Computed values

* amorphous SiO2 film surface with an areal OH density of 4.1/nm², reaction [C2H2N3]* + Mo(CO)6 → [C2H2N3]Mo(CO)5* + CO at a full inhibitor layer of 1,2,4-triazole (bound by triazole + OH* → C2H2N3* + H2O; 3.4 per nm²), in-plane cell area 1.45 nm², pressure of the gas 10 Pa: transition-state theory on optB88-vdW//r²SCAN+rVV10 (remark: not checked against measurements; one patch of a glass that a learned potential made; the slab has a lower form; with estimated vibrations) Arrhenius activation energy of desorption of the gaseous product (250 °C) 0.16 eV, log10 of the rate constant of desorption of the gaseous product in s⁻¹ (250 °C) 12.0
* amorphous HfO2 with 6.7 OH per nm², reaction O-H* + Hf(NMe2)4 → O-Hf(NMe2)3* + HNMe2 (Hf(NMe2)4 = tetrakis(dimethylamido)hafnium) at a full inhibitor layer of pyrrole (bound by pyrrole + OH* → C4H4N* + H2O; 3.3 per nm²), less one molecule per cell,, 1.19 nm² cell, gas at 10 Pa: transition-state theory on optB88-vdW//r²SCAN+rVV10 (remark: not checked against measurements; one patch of a glass that a learned potential made; with estimated vibrations) Arrhenius activation energy of desorption of the gaseous product (250 °C) 1.25 eV, log10 of the rate constant of desorption of the gaseous product in s⁻¹ (250 °C) 7.2